formula, case, functional, remark, harm. freq. [cm⁻¹]
(101) surface of α-cristobalite SiO2 with 4.9 Q³ silanols/nm², "band of the bend of OH bonded to Si (the higher in wavenumber of 2 such; one mode per cell) at the reacting site after the step O-H* + Hf(OiPr)4 → O-Hf(OiPr)3* + iPrOH, cell area 1.6 nm²", rev-vdW-DF2, such values missed their lab check in r2SCAN+rVV10; the product may have lower forms, 1077